Computed values

Formula, System, Theory, Remark, Result
gas-phase reaction As(nPr)3 → AsH(nPr)2 + propene, -, PBE0-D3(BJ), not checked against measurements, enthalpy of activation at 298 K (one step) 258.4 kJ mol⁻¹; entropy of activation at 298 K and 1 bar (one step) 9 J/(mol K)
V_O–F complex near the a-HfO2/a-In3GaZn2O8 interface, 6.4 Å into the a-In3GaZn2O8 from interface 1, r2SCAN meta-GGA, one site in one model; a lower structure may be missing; not checked against measurements, "energy change on passivation, atoms exchanged with F2 molecules, Fermi level at midgap of amorphous In3GaZn2O8 (negative if exothermic) -3.15 eV; passivation reaction energy with HF as source and 1/2 H2 as by-product, EF at mid-gap of amorphous In3GaZn2O8 (negative if exothermic) -0.34 eV"